hybrid DFT (HSE06) gives interstitial Ag (Ag$_{i}$) in luzonite-type Ga$_{0.75}$Al$_{0.25}$As (an ordered alloy, with the pure elements as reservoirs) (remark: a lower state may be missing; not checked against measurements) an E$_{form}$ (E$_{F}$ at midgap) of 2.03 eV, a ground-state defect charge for E$_{F}$ − E$_{V}$ = E$_{g}$/2 of 1 e and an E$_{f}$(q = +1, E$_{F}$ = E$_{VBM}$) of 1.19 eV.
r2SCAN with HSE06 band edges predicts that a substitutional Mn impurity at the Al site (MnAl) in ordered AlSb$_{0.125}$As$_{0.875}$ in No. 216 (an ordered alloy, on the 16e site with 3 As + 1 Sb neighbours at a mean 2.49 Å, with the pure elements as reservoirs) (remark: not checked against measurements) has an E$_{form}$ (E$_{F}$ at midgap) of 1.02 eV and a ground-state defect charge for E$_{F}$ − E$_{V}$ = E$_{g}$/2 of 0.00 e.
rev-vdW-DF2 with HSE06 band edges predicts that a substitutional Nb impurity at the Bi site (NbBi) in rhombohedral bismuth(III) telluride (with the pure elements as reservoirs) (remark: not checked against measurements) has an E$_{form}$ (E$_{F}$ at midgap) of 0.60 eV and a ground-state defect charge for E$_{F}$ − E$_{V}$ = E$_{g}$/2 of 2 e.